- ordered Al$_{0.75}$In$_{0.25}$Se$_2$ [Cm]: PET-OMat-S+D3(BJ) (machine-learned potential) (remark: doubtful: the cell and its end members may not have kept one structure) ΔE$_{mix}$ vs. C2/m InSe$_2$ and C2/m AlSe$_2$ 19.84 meV per atom